Q: What does HSE06 hybrid DFT give for interstitial Cl in amorphous In-Ga-Zn oxide (In:Ga:Zn = 2:3:1) (mean over sites, Fermi level at the conduction band minimum, against ½Cl2) (remark: a learned potential made the glass; not checked against measurements)?
A: The E_form, charge state -1 is -0.57 eV.